First-principles data

Q: What does DFT-r2SCAN give for Mg2Pt2Ga [P-3m1]?
A: The formation energy is -0.7 eV/atom.

Q: What does r2SCAN+U+rVV10 give for NiSb2O6 [P42/mnm]?
A: The formation energy is -1.6 eV/atom.

Q: What does DFT-r2SCAN give for Ti3N2 [R-3c, No. 167]?
A: The formation energy is -1.6 eV/atom.

Task: estimate the r2SCAN+D4 result for Zr4BiTe3 [P-6m2, No. 187].
Answer: formation energy -0.8 eV/atom

Measurements on CdSe (hexagonal, P63mc) find a formation enthalpy of -144.8 kJ/mol (298 K).
Task: estimate the r2SCAN+rVV10 result for CdSe [Fm-3m, No. 225].
Answer: formation energy -0.7 eV/atom

Task: estimate the DFT-r2SCAN result for Sr5Si2P [I4/mcm].
Answer: formation energy -0.7 eV/atom

Task: estimate the DFT-r2SCAN result for LaCaN4 [C2, No. 5].
Answer: formation energy -0.8 eV/atom

Q: What does r2SCAN+U+rVV10 give for Mo2O3 [R-3c, No. 167]?
A: The formation energy is -1.9 eV/atom.

Q: What does DFT-r2SCAN give for Sc23BiBa24O60 [Pm, No. 6]?
A: The formation energy is -3.4 eV/atom.

Q: What does DFT-r2SCAN give for GaTa4B [P4/mcc, No. 124]?
A: The formation energy is -0.5 eV/atom.

Q: What does r2SCAN+rVV10 give for 3R-NbSe2 [R3m, No. 160] (non-spin-polarized)?
A: The formation energy is -1.0 eV/atom.

Task: estimate the DFT-r2SCAN result for Pt5GdSb [R-3, No. 148].
Answer: formation energy -0.7 eV/atom

Q: What does DFT-r2SCAN give for NaCu4Al8 [I4/mmm] (no spin)?
A: The formation energy is -0.2 eV/atom.

When UMgBa2O6 (Fm-3m) is measured, the formation enthalpy is -3245.9 kJ/mol (298.15 K).
Task: estimate the r2SCAN+rVV10 result for UMgBa2O6 [Fm-3m, No. 225].
Answer: formation energy -3.4 eV/atom

Q: What does DFT-r2SCAN give for Cu3PtLa4 [Pm, No. 6]?
A: The formation energy is -0.4 eV/atom.

Q: What does DFT-r2SCAN give for Ca3BN3 [P4/mmm, No. 123]?
A: The formation energy is -1.3 eV/atom.

Task: estimate the DFT-r2SCAN result for AlFe8Ta3 [P3m1, No. 156].
Answer: formation energy -0.1 eV/atom

Q: What does DFT-HSE06 give for AlCuOTe [P4/nmm, No. 129]?
A: The formation energy is -1.0 eV/atom.

Task: estimate the DFT-r2SCAN result for FeB2 [Pnma, No. 62].
Answer: formation energy -0.1 eV/atom

Q: What does optB86b-vdW give for La4Sn2Br3 [P-3m1]?
A: The formation energy is -1.3 eV/atom.

Task: estimate the DFT-r2SCAN result for Pt8LaSrB2 [P6/mmm, No. 191].
Answer: formation energy -0.8 eV/atom

Q: What does r2SCAN+rVV10 give for Cu3SrAs2 [C2/m, No. 12]?
A: The formation energy is -0.5 eV/atom.

Q: What does r2SCAN+rVV10 give for Pb4Hg [R-3m, No. 166]?
A: The formation energy is 0.0 eV/atom.

Q: What does r2SCAN+rVV10 give for rocksalt YO (non-spin-polarized)?
A: The formation energy is -3.1 eV/atom.